Computed values

At the r2SCAN meta-GGA level, indium gallium aluminum nitride (InGa₄AlN₆) (P3) shows a ρ of 5.892 g/cm³, an average nearest-neighbour interatomic distance of 1.938 Å, a unit-cell parameter a of 5.601 Å, a c-axis length of 5.236 Å, an average distance between Ga and its 4 nearest neighbours of 1.961 Å and an average distance between In and its 4 nearest neighbours of 2.149 Å. At the PBE+D3(BJ) level, a freestanding sheet of O1-nickel(IV) oxide (2 layers) shows an EA of 7.0 eV. At the optB86b-vdW level, ZrTiN2 (R-3m) shows a near-Fermi-level density of states (DOS, window half-width ≈ 0.2 eV) of 0.381 states/eV per atom. At the SCAN level, the (001) face of anatase-type zirconium oxide (I4₁/amd) (13.3 Å film) shows an ionization potential (IP) of 6.2 eV.